DFT results

OFR2 predicts that Mn₈MoW₃ (P3m1, no. 156) has a DOS near E_F (about ±0.4 eV) of 1.260 states/eV per atom.
DFT-PBEsol gives WSn2O6 (P42/mnm) a DOS near E_F (about ±0.4 eV) of 0.235 states/eV per atom.
DFT (LDA) gives TiTa₂Sr₃O₉ (P-3m1, no. 164) (-1.6% uniaxial strain along [11-20]) a DOS near E_F (about ±0.4 eV) of 0.204 states/eV per atom, a strain energy E_s of 2.506 meV per atom and a σ (uniaxial, tension positive) of -4.105 GPa.
LDA (VWN) gives La2SbSe (Fd-3m) a DOS near E_F (about ±0.4 eV) of 0.503 states/eV per atom.
WC predicts that Pt₉MnTa₂ (P4/mmm, no. 123) has a DOS near E_F (about ±0.4 eV) of 0.410 states/eV per atom, a spin polarization around the Fermi energy of -2.89 % and a highest spin moment of any atom of 4.169 μ_B.
DFT-HSE06 gives WMoSi4C6 (P3m1) a DOS near E_F (about ±0.4 eV) of 0.207 states/eV per atom.
DFT-HSE06 predicts that Sc₆PAs₅ (C2/m, no. 12) has a DOS near E_F (about ±0.4 eV) of 0.088 states/eV per atom.
DFT-r2SCAN predicts that NiTi (P-3) (-0.5% uniaxial strain along [0001]) has a DOS near E_F (about ±0.4 eV) of 1.085 states/eV per atom, a strain energy E_s of 0.120 meV per atom and a σ (uniaxial, tension positive) of -0.519 GPa.
DFT-r2SCAN predicts that Ag₂V₃TiZr₆ (Cmcm, no. 63) (remark: not the ground state; doubtful) has a DOS near E_F (about ±0.4 eV) of 0.842 states/eV per atom, a spin polarization around the Fermi energy of -24.77 %, a highest spin moment of any atom of 2.332 μ_B and an E − E(I4mm ordering) of 6.776 meV per atom.
LAK gives SnZnCu₂S₄ (Ama2, no. 40) a DOS near E_F (about ±0.4 eV) of 0.272 states/eV per atom.
DFT-r2SCAN predicts that Ag₁₄RhCo (Cmmm, no. 65) has a DOS near E_F (about ±0.4 eV) of 0.337 states/eV per atom, a spin polarization around the Fermi energy of -4.33 % and a highest spin moment of any atom of 1.982 μ_B.
DFT-PBEsol gives Al₃PtTi₂ (P6₃/mmc, no. 194) a DOS near E_F (about ±0.4 eV) of 0.966 states/eV per atom, a spin polarization around the Fermi energy of -1.21 % and a highest spin moment of any atom of 0.087 μ_B.